{"compound": "Au8In", "space_group": "C2/m", "system": "(100) surface, 12.9 Å film", "method": "HSE12s", "work function [eV]": 4.76}
{"compound": "TiPtPdAu", "space_group": "I-4m2", "system": "(100) surface, 7.9 Å film", "method": "DFT-LDA", "work function [eV]": 5.05}
{"compound": "orthorhombic Au3 Cu1 Mg2(010)", "space_group": "Cmmm", "system": "20.2 Å thin film", "method": "r2SCAN meta-GGA", "work function [eV]": 4.29}
{"compound": "L1₂-ordered Pt3Ag(311)", "system": "3.6 Å thin film", "method": "r2SCAN+SOC", "work function [eV]": 5.01}
{"compound": "orthorhombic Co1 Si2 Zr3(100)", "space_group": "Pnma", "system": "10.5 Å thin film", "method": "GAM", "work function [eV]": 3.85}
{"compound": "monoclinic C2 La2 O1(010)", "space_group": "C2/c", "system": "4.3 Å thin film", "method": "DFT-LDA", "work function [eV]": 2.04}
{"compound": "Ti2V2C3N", "space_group": "R-3m", "system": "(11-20) surface, 4.4 Å film", "method": "HSE06 hybrid DFT", "work function [eV]": 4.02}
{"compound": "monoclinic C1 Co1 Fe1 Ge2 La2(010)", "space_group": "Cm", "system": "10.1 Å thin film", "method": "GGA-PBEsol", "work function [eV]": 3.78}